Simulation summary

HSE06+D3(BJ) predicts that substitutional Br on the S site (site 2 of 5) in Nb2W2S5Te3 (space group #8) (1 in 10) (remark: doubtful: the cells may differ in a second way, such as a distortion that only some of them made, so their differences needn't come from the stated change) has a density of states within about 0.4 eV of the Fermi energy of 0.236 states/eV per atom. In experiments on undoped BeSe (adamantine, F-43m), the band gap is 4.3 eV (300 K). PBEsol+D3 gives substitutional S on the Se site in BeSe (beryllium selenide) (space group #164) (1 in 18) a theoretical largest eigenvalue gap in the neighborhood of the Fermi level of 4.088 eV and a theoretical energy separation between the highest filled and lowest empty states of 4.088 eV. PBEsol gives the (100) surface plane of intermetallic HfTa2Al2 (space group #127) (10.7 Å film) a work function of 4.21 eV. PBEsol gives substitutional Ge on the Al site in intermetallic Ru2FeAl (space group #123) (1 in 8) a density of states within about 0.4 eV of the Fermi energy of 0.713 states/eV per atom, an electron spin polarization in an energy window around EF of -2.48 %, a net magnetic moment of the simulation cell (spin only) of 22.53 μ_B and a largest local spin magnetic moment μ_spin of 2.529 μ_B. r²SCAN+SOC predicts that the (100) surface of ZrAgAl (space group I4mm) (10.6 Å film) has a work function of 3.79 eV. PBEsol gives intermetallic Nb8Al (space group #69) a B0 of 176 GPa. HSE06 predicts that substitutional Cu on the Pd site in K2PdF6 (potassium palladium fluoride) (space group #164) (1 in 6) (remark: doubtful) has a theoretical largest eigenvalue gap in the neighborhood of the Fermi level of 1.934 eV. PBEsol predicts that intermetallic AuAg4 (space group #139) has a B0 of 130 GPa. PET-MAD-S 1.6 (machine-learned potential) gives ordered Mg0.5Zn0.5La (space group #225) a wavenumber of the lowest-lying optical phonon at the Brillouin zone centre (negative if imaginary) of 67.37 1/cm. TPSSh gives SrNbNO2 (space group #108) an atomic volume of 13.4 Å³/atom. PBEsol gives Pb substituting for Al (site 3 of 3) in HfNi4Al3 (space group P4/mmm) (1 in 12) an energy of substitution of 2.45 eV. PBEsol predicts that the (11-20) surface plane of Y2PdAs2 (yttrium palladium arsenide) (space group #186) (8.5 Å film) has a surface formation energy of 1.34 J/m². HSE06 predicts that a (001) film of Fe4Zn3 (about 10 Å thick ({100} on the underlying cubic axes)) has a density of states within about 0.2 eV of the Fermi energy of 0.345 states/eV per atom, an electron spin polarization in an energy window around EF of -21.61 % and a largest local spin magnetic moment μ_spin of 2.934 μ_B. SOGGA gives intermetallic MnAuZn6 (space group #123) (remark: doubtful) an electron spin polarization in an energy window around EF of -25.37 %. HSE12 predicts that substitutional Hg on the Al site in MoSi2-type Au2Al (1 in 9) has a density of states within about 0.4 eV of the Fermi energy of 0.208 states/eV per atom. r²SCAN+rVV10 predicts that a neutral O vacancy (site 1 of 2) in LiGaMn2O6 (space group R3) (40-atom cell) has a net magnetic moment of the simulation cell (spin only) of 26 μ_B and a largest local spin magnetic moment μ_spin of 3.190 μ_B. LDA predicts that Mg3ZnBi2Sb2N8 (space group #1) (remark: doubtful: it includes the strain energy of another functional's geometry) has a ΔHf of -0.30 eV per atom. PBEsol gives KLi2SbSe4 (space group #121) a wavenumber of the lowest-lying optical phonon at the Brillouin zone centre (negative if imaginary) of 44.90 1/cm. WC gives a neutral Cd-site vacancy (site 1 of 2) in MgCd2S3 (magnesium cadmium sulfide) (space group #156) (24-atom cell) (remark: doubtful: the moment doesn't fit the electron count, so bands are partly filled on this k-mesh) a net magnetic moment of the simulation cell (spin only) of 1.719 μ_B and a largest local spin magnetic moment μ_spin of 0.360 μ_B. HSE12+SOC predicts that intermetallic Hf3In5 (space group #65) has a theoretical Eg of 0.00 eV. r²SCAN+D3(BJ) gives a neutral H-site vacancy (6-fold site) in a sheet of LaH2Cl (72-atom cell) an electron affinity χ of 3.96 eV. r2SCAN predicts that a neutral Al-site vacancy in SrZn2AlSi (strontium zinc aluminum silicide) (space group #107) (25-atom cell) has an average outward displacement of the defect's nearest neighbors of -0.014 angstrom and a largest displacement of a host atom of 0.092 angstrom. SOGGA predicts that a neutral Al-on-Zn antisite defect in intermetallic Mg5Zn4Al4 (space group #2) (26-atom cell, from the pure elements) (remark: doubtful: it includes the strain energy of another functional's geometry) has an E_form of 0.38 eV. HSE06 predicts that the neutral Te self-interstitial in La2PTe (space group #160) (28-atom cell, from the pure elements) (remark: doubtful: it includes the strain energy of another functional's geometry) has an E_form of 0.98 eV. r2SCAN predicts that S substituting for Te (site 2 of 2) in Nb2Te (space group C2/m) (1 in 12) has a density of states within about 0.4 eV of the Fermi energy of 0.579 states/eV per atom. r2SCAN gives TlHClBr (space group #8) (remark: doubtful) a hole effective mass (harmonic mean over directions) of 2.715 m0. r2SCAN predicts that P substituting for N (next to 3 Ta and 3 Ti) in Ti2TaW2N5 (space group P3m1) (1 in 20) has a density of states within about 0.4 eV of the Fermi energy of 0.402 states/eV per atom. HSE06 gives NbRh5 (space group Cmmm) a density of states within about 0.2 eV of the Fermi energy of 0.512 states/eV per atom. PBEsol predicts that ScNbO4 (scandium niobium oxide) (space group #63) has a hole effective mass (harmonic mean over directions) of 1.778 m0 and a median photon energy of the optical transitions of 7.389 eV. HSE06 predicts that the (100) surface of CaNiCN (space group P4/nmm) (6.8 Å film) (remark: doubtful: the average over energy may be far from the value at the Fermi level itself, and can even change the other way) has a density of states within about 0.2 eV of the Fermi energy of 0.285 states/eV per atom. SCAN+rVV10 predicts that a two-dimensional (2D) nanosheet of Hf2TaS4Se2 (space group #12) (1 layer) (remark: doubtful: it includes the strain energy of another functional's geometry) has a ΔHf of -1.39 eV per atom. In the lab, undoped LiNbO3 (trigonal, R3c) shows a band gap of 4.2 eV (single crystal). TASK gives Zn substituting for Nb in ilmenite-type LiNbO3 (space group R-3) (12.5% Zn) a theoretical largest eigenvalue gap in the neighborhood of the Fermi level of 3.646 eV and a theoretical energy separation between the highest filled and lowest empty states of 0.160 eV.